Simulation summary

the reaction SiH3N(CH3)2* → SiH2N(CH3)2* + H* on Si-terminated tetragonal WSi2(112) precovered with 14.5 Si per nm², 1.24 nm² cell
functional: RPBE//rev-vdW-DF2
remark: the search may have missed a lower arrangement of the layer
forward barrier E$_{a}$,fwd, referenced to the adsorbed reactant: 0.78 eV
TS energy vs. gas-phase reactant: 0.67 eV

one He atom on free-standing monolayer 1H-MoS2 with a vacancy of one Mo and three of its S neighbours (cut from the upper face)
functional: transition-state theory on HSE06-D3(BJ) on r2SCAN+rVV10 geometries
remark: not checked against measurements; the defect has reconstructed, with an atom moved to another site; rough, by a factor of ten or more; no tunnelling
log10 of the permeation rate per pore in s⁻¹ from the gas at 1 bar and 25 °C: -28.2
log10 of the permeation rate per pore in s⁻¹ from the gas at 1 bar and 400 °C: -8.7

silanol-terminated SiO$_{2}$(101) in the α-cristobalite structure, α$_{OH}$ = 4.9 OH/nm² (single silanols only), reaction O-SiMe2Cl* + O3 → O-SiMeCl(OOOMe)* (oxidant's insertion; following O-H* + SiMe2Cl2 → O-SiMe2Cl* + HCl; the grafted Si is bonded to one O of the surface), 1.63 nm² cell
functional: transition-state theory on rev-vdW-DF2//r2SCAN+rVV10
remark: not checked against measurements; one determinant describes ozone poorly
log10 r (r in s⁻¹ per free site), from the gas phase at 1 Torr and 100 °C: -10.5
log10 r (r in s⁻¹ per free site), from the gas phase at 1 Torr and 200 °C: -8.0
log10 r (r in s⁻¹ per free site), from the gas phase at 1 Torr and 300 °C: -6.3
log10 r (r in s⁻¹ per free site), from the gas phase at 1 Torr and 400 °C: -5.1

interstitial O near the interface of SiO2 on Si0.5Ge0.5(001) strained to Si, 0.8 Å into the Si0.5Ge0.5 from interface 2, bonded to 2 Si at charge 0, bonded to 2 Si at charge -2
functional: HSE06
remark: one site in one model; a metastable level; the defect moves or rebonds away from this site; its depth differs with its charge; this method missed its lab check
vertical charge transition level above the Si$_{0.5}$Ge$_{0.5}$ VBM (charge -1 → -2): 0.93 eV
relaxation energy after the vertical transition from charge -1 to -2: 0.23 eV
vertical charge transition level above the Si$_{0.5}$Ge$_{0.5}$ VBM (charge -2 → -1): 0.45 eV
relaxation energy after the vertical transition from charge -2 to -1: 0.26 eV
configuration coordinate displacement ΔQ for the -1/-2 transition: 3.7 amu^½ Å

N$_{2}$TaTi (space group I4$_{1}$/amd, No. 141), interstitial O atom, most stable site, O next to 2 Ti and 2 Ta and 4 N, O taken from O2 gas
functional: PBEsol on rescaled r2SCAN geometries
remark: not checked against measurements; the real crystal is probably full of vacancies, unlike this ideal one
solution energy E$_{sol}$ excluding zero-point energy: 1.39 eV
solution energy E$_{sol}$ with r²SCAN ZPE: 1.46 eV

isolated F atom on unsupported monolayer WS$_{2}$ (1H phase) with one upper-surface S vacancy, at the transition state for passing through
functional: RPBE-D3(0) on r2SCAN+rVV10 geometries
remark: bonds of the sheet break open
net spin magnetic moment μ$_{s}$: 1 μ_B

Y,V-codoped polar orthorhombic Hf$_{0.5}$Zr$_{0.5}$O$_{2}$ (Pca2₁) with 9.38% Y and 9.38% V on the cation sites, stress-free, one quasi-random Hf13Zr13Y3V3O64 cell, single domain, axis 1 the long one and 3 along the polarization as counted from fluorite
functional: LDA
remark: not checked against measurements; functionals disagree widely
e$_{33}$: -1.58 C/m2

ordered Mg$_{0.125}$Zn$_{0.875}$Se (space group F$\bar{4}$3m, No. 216), Zn-site B, an ordered alloy, on the 24g site with 4 Se neighbours at a mean 2.46 Å, with the pure elements as reservoirs
functional: r2SCAN with HSE06 band edges
remark: not checked against measurements
formation energy ΔE$_{f}$ with the Fermi level at the center of the bandgap: 2.63 eV
favored charge state for the Fermi level at the gap center: 1 e